First-principles data

We ran SG4 on Sn4SSe2Te [P4/mmm] and found that its Hill-averaged shear modulus G_H is 27.94 GPa, its Young's modulus (Voigt–Reuss–Hill average) is 71.74 GPa, its elastic tensor component C11 is 91.12 GPa, its elastic tensor component C12 is 63.47 GPa, its elastic tensor component C13 is 9.39 GPa and its elastic tensor component C33 is 151.2 GPa.

When Ba3In2O6 [I4/mmm] (-0.8% biaxial strain in the (001) plane) is calculated with r2SCAN meta-GGA, the median optical transition energy E_med is 8.197 eV, the strain-induced change in total energy is 1.721 meV per atom and the mean in-plane stress (negative in compression) is -1.755 GPa.

We ran DFT (PBEsol) on ReHfSe4 [Cmmm] and found that its atomic volume is 22.9 Å^3/atom.

When YNiGe [P63/mmc] is calculated with PET-OMat-S (machine-learned potential) (remark: without LO-TO splitting), the highest Γ-point phonon frequency is 231 cm^-1.